First-principles data

## K (potassium metal) [P63/mmc]
DFT-r2SCAN results
Drude plasma frequency calculated with r2SCAN: 4.24 eV
line resistivity at 8 nm linewidth and 300 K (square cross-section, r2SCAN): 29.4 μΩ cm
Ziman resistivity ρe-ph at T = 77 K (r²SCAN): 0.78 μΩ cm
Drude relaxation time at 300 K (r2SCAN): 79.5 fs
r2SCAN phonon-limited TCR at 300 K: 0.339 % per K
r2SCAN electrical resistivity anisotropy ratio (max/min): 1.03
experimental value: K (bcc, Im-3m): plasma energy = 3.72 eV (optical)

## K3Ag2 [C2/c]
DFT-r2SCAN results
Drude plasma frequency calculated with r2SCAN: 2.39 eV
line resistivity at 8 nm linewidth and 300 K (square cross-section, r2SCAN): 81.2 μΩ cm
Ziman resistivity ρe-ph at T = 77 K (r²SCAN): 9.92 μΩ cm
Drude relaxation time at 300 K (r2SCAN): 20.6 fs
r2SCAN phonon-limited TCR at 300 K: 0.337 % per K
r2SCAN electrical resistivity anisotropy ratio (max/min): 1.75

## Mg4RhPt [I422], spin-orbit: if heavy
the bands' velocities (r²SCAN, with PBEsol's spin-orbit correction) results
Drude plasma frequency calculated with r2SCAN: 5.63 eV

## PrH2 (praseodymium dihydride) [Fm-3m]
DFT-r2SCAN results
Drude plasma frequency calculated with r2SCAN: 4.25 eV
line resistivity at 8 nm linewidth and 300 K (square cross-section, r2SCAN): 35.2 μΩ cm
Ziman resistivity ρe-ph at T = 77 K (r²SCAN): 3.82 μΩ cm
Drude relaxation time at 300 K (r2SCAN): 12.3 fs
r2SCAN phonon-limited TCR at 300 K: 0.389 % per K
r2SCAN electrical resistivity anisotropy ratio (max/min): 1.00

## Sc3P2Te [P-3m1], spin-orbit: if heavy
the bands' velocities (r²SCAN, with PBEsol's spin-orbit correction) results
Drude plasma frequency calculated with r2SCAN: 3.28 eV

## Zr2NbBeB5 [P3m1]
DFT-r2SCAN results
Drude plasma frequency calculated with r2SCAN: 3.40 eV
line resistivity at 8 nm linewidth and 300 K (square cross-section, r2SCAN): 39.6 μΩ cm
Ziman resistivity ρe-ph at T = 77 K (r²SCAN): 0.56 μΩ cm
Drude relaxation time at 300 K (r2SCAN): 38.4 fs
r2SCAN phonon-limited TCR at 300 K: 0.508 % per K
r2SCAN electrical resistivity anisotropy ratio (max/min): 1.17

## Lu3SiSe2 [P-3m1], spin-orbit: if heavy
the bands' velocities (r²SCAN, with PBEsol's spin-orbit correction) results
Drude plasma frequency calculated with r2SCAN: 4.38 eV

## MgHf5N6 [C2/m]
DFT-r2SCAN results
Drude plasma frequency calculated with r2SCAN: 6.06 eV
line resistivity at 8 nm linewidth and 300 K (square cross-section, r2SCAN): 33.9 μΩ cm
Ziman resistivity ρe-ph at T = 77 K (r²SCAN): 2.68 μΩ cm
Drude relaxation time at 300 K (r2SCAN): 6.1 fs
r2SCAN phonon-limited TCR at 300 K: 0.423 % per K
ρ_max/ρ_min over crystal directions: 1.63

## β-Sn [I41/amd]
the bands' velocities (r²SCAN, with PBEsol's spin-orbit correction) results
Drude plasma frequency calculated with r2SCAN: 8.88 eV

## Ta4C3 [C2/m], spin-orbit: if heavy
the bands' velocities (r²SCAN, with PBEsol's spin-orbit correction) results
Drude plasma frequency calculated with r2SCAN: 4.12 eV

## Lu3Sc4MgIr8 [Pmmm]
DFT-r2SCAN results
Drude plasma frequency calculated with r2SCAN: 4.72 eV
line resistivity at 8 nm linewidth and 300 K (square cross-section, r2SCAN): 13.6 μΩ cm
Ziman resistivity ρe-ph at T = 77 K (r²SCAN): 0.45 μΩ cm
Drude transport lifetime τtr at T = 300 K: 84.1 fs
r2SCAN phonon-limited TCR at 300 K: 0.359 % per K
r2SCAN electrical resistivity anisotropy ratio (max/min): 1.05

## Rh5Ga5Sb [P3m1], spin-orbit: if heavy
the bands' velocities (r²SCAN, with PBEsol's spin-orbit correction) results
Drude plasma frequency calculated with r2SCAN: 3.09 eV